{"formula": "TiNbMo₆", "sg": "#38", "xc": "PET-OMAD-S (machine-learned potential)", "wavenumber of the lowest-lying optical phonon at the Brillouin zone centre (negative if imaginary) [cm^-1]": 169.0}
{"formula": "W₃N", "sg": "#182", "xc": "DFT-PBEsol", "mean atomic volume [Å³/atom]": 13.1}
{"formula": "yttrium niobate (YNbO₄)", "sg": "#141", "case": "shear strain of +4.5% between the [100] and [001] directions", "xc": "PET-OMAD-S+D3(BJ) (machine-learned potential)", "strain energy [meV per atom]": 2.722, "shearing stress [GPa]": 1.337}
{"formula": "CsFeF₆", "sg": "#166", "xc": "DFT-HSE06", "remark": "doubtful", "calculated VBM–CBM gap [eV]": 4.10}
{"formula": "Ti3S2Se4", "sg": "P-3m1", "xc": "optB86b-vdW", "DOS within ~0.2 eV of EF [states/eV per atom]": 0.310}
{"formula": "Tl₅P₃S₃", "sg": "#25", "xc": "DFT-r2SCAN", "crystal density [g/cm^3]": 6.380, "average nearest-neighbour interatomic distance [angstrom]": 2.557, "lattice parameter a [angstrom]": 4.202, "length of lattice vector b [angstrom]": 12.59, "c-axis lattice parameter [angstrom]": 5.961, "average distance between Tl and its 4 nearest neighbours [angstrom]": 2.593}
{"formula": "NbPt₃S₆Se₂", "sg": "#156", "xc": "HSE06+D3(BJ)", "ΔEf [eV per atom]": -0.65}
{"formula": "V₃Mo₂", "sg": "#166", "case": "6 GPa", "xc": "DFT-PBEsol", "remark": "without LO-TO splitting", "highest Γ-point phonon frequency [cm^-1]": 290}
{"formula": "CaZn₃SeTe₃", "sg": "#160", "xc": "evGW0@r2SCAN", "calculated VBM–CBM gap [eV]": 2.66}
{"formula": "ordered PbSe₀.₈Te₀.₂", "sg": "#166", "case": "4 GPa", "xc": "DFT-r2SCAN", "calculated Eg^dir [eV]": 0.530}
{"formula": "WSi₅C₆", "sg": "#156", "xc": "GFN1-xTB (tight binding)", "remark": "without LO-TO splitting", "highest Γ-point phonon frequency [cm^-1]": 785}
{"formula": "Ag₂ZnGeS₂Te₂", "sg": "#42", "xc": "HISS", "me* [m_e]": 0.15}